PET-OMat-S (machine-learned potential) gives Mg_In⁰ (next to 6 In and 6 Zr) in MgZrInC (P-6m2) (32 atoms per supercell, pure elements as reference) a formation enthalpy of 0.91 eV.
r²SCAN predicts that a neutral S vacancy in CsGaS2-mC16 (C2/c) (32-atom cell, from the pure elements) has a formation enthalpy of 2.68 eV.